Formula & Symmetry & Case & Method & Result \\
\hline
wurtzite AlN & P63mc & Ge on Al's site next to Li on Al's site & r2SCAN & ΔE relative to the closest pair (lowest found, q = -1, d = 4.37 Å) 0.37 eV \\
wurtzite GaN & P63mc & vacancy of Ga next to a vacancy of N & r2SCAN & ΔE relative to the closest pair (lowest found, q = 0, d = 3.23 Å) 1.58 eV \\